First-principles data

formula & system & functional & remark & C_Q(¹⁷O) [MHz] \\
\hline
amorphous InGaZnO$_4$ quenched at 3 K/ps & O atom (bonded to 3 In and 1 Zn at 1.98 to 2.19 Å), pristine, quenched model 7 & r2SCAN with semicore states & such values missed their lab check; a learned potential made the glass & 1.23 \\